{"compound": "Sb", "system": "sheet", "method": "PBEsol", "average in-plane Young's modulus Y2D [N/m]": 39.94}
{"compound": "MoTe2", "system": "sheet", "method": "RPBE", "average in-plane Young's modulus Y2D [N/m]": 73.29}
{"compound": "InGaS2", "system": "sheet", "method": "PBE", "average in-plane Young's modulus Y2D [N/m]": 63.13}
{"compound": "WMoS4", "system": "sheet", "method": "MACE-MPA-0+D3(BJ) (machine-learned potential)", "average in-plane Young's modulus Y2D [N/m]": 154.3}
{"compound": "InGaSe3", "system": "sheet", "method": "r2SCAN", "average in-plane Young's modulus Y2D [N/m]": 78.51}
{"compound": "GaS", "system": "sheet", "method": "PBE", "average in-plane Young's modulus Y2D [N/m]": 79.47}
{"compound": "MoSeTe", "system": "sheet", "method": "PET-OMat-S (machine-learned potential)", "average in-plane Young's modulus Y2D [N/m]": 64.29}
{"compound": "GeSb2Se4", "system": "sheet", "method": "PBEsol", "average in-plane Young's modulus Y2D [N/m]": 92.73}
{"compound": "GeSSe", "system": "sheet", "method": "MACE-MPA-0 (machine-learned potential)", "average in-plane Young's modulus Y2D [N/m]": 53.83}
{"compound": "BiSbTe3", "system": "sheet", "method": "PET-MAD-S 1.6 (machine-learned potential)", "average in-plane Young's modulus Y2D [N/m]": 41.64}
{"compound": "PtSSe", "system": "sheet", "method": "PET-MAD-S 1.6 (machine-learned potential)", "average in-plane Young's modulus Y2D [N/m]": 64.81}
{"compound": "BSb", "system": "sheet", "method": "PBE", "average in-plane Young's modulus Y2D [N/m]": 88.07}